First-principles data

| compound | symmetry | case | functional | remark | result |
|---|---|---|---|---|---|
| LaScRhSi2 | I-4m2 | - | r²SCAN | - | density of states N(E) averaged over approximately E_F ± 0.4 eV 0.416 states/eV per atom |
| Rb2PdSe2 | Immm | - | r²SCAN | - | a-axis length 3.806 Å; b lattice parameter 7.666 Å; length of lattice vector c 10.15 Å |
| AgInS2 | Pna21 | (100) surface, 3.5 Å film | PBEsol | - | electron affinity (EA) 3.85 eV |
| Co₂Pt₃Cu | P4/mmm | (101)-oriented surface, 10.4 Å film | HSE06 | - | density of states N(E) averaged over approximately E_F ± 0.2 eV 0.335 states/eV per atom; spin polarization around the Fermi energy -19.04 %; largest on-site spin moment 2.432 μB |
| InTe | Fm-3m | I substituting for Te, 1 in 16 | SOGGA | doubtful | substitutional energy 0.06 eV |
| Zr₄Rh₄InGa₃ | Imm2 | - | r²SCAN | - | cell volume per atom 17.4 Å^3/atom |
| Nb₂Cr₃Si | P6₃/mmc | - | HSE06 | - | density of states N(E) averaged over approximately E_F ± 0.4 eV 0.317 states/eV per atom |
| BeNa₂SnSe₄ | I4̄2m | - | r²SCAN | - | hole effective mass (harmonic mean over directions) 1.023 m₀ |